{"formula": "nickel (Ni)", "sg": "Fm-3m", "case": "Au impurity on the (111) surface, unreconstructed, with the A step (close-packed, with a square microfacet), on the vicinal (557) surface with terraces 12.0 Å wide, one Au per 7.3 Å of step, with Au in place of a top-layer Ni atom in the terrace's middle", "xc": "DFT (PBEsol)", "remark": "converged only to about 0.04 eV", "work-function shift Δφ with respect to the clean surface [eV]": 0.03}